Calculated properties

formula	symmetry	case	functional	result
CdZnSe2	P3m1	Li on Zn's site	HSE06	(0/-) level relative to the valence band maximum 0.11 eV; (0/-) level's depth below the conduction band minimum 1.65 eV
ZnAl2GeN4	I-42m	N vacancy	DD-RSH-CAM	(3+/2+) level relative to the valence band maximum 0.87 eV; (3+/2+) level's depth below the conduction band minimum 4.01 eV; (2+/+) level relative to the valence band maximum 1.01 eV; (2+/+) level's depth below the conduction band minimum 3.87 eV; (+/0) level relative to the valence band maximum 4.03 eV; (+/0) level's depth below the conduction band minimum 0.85 eV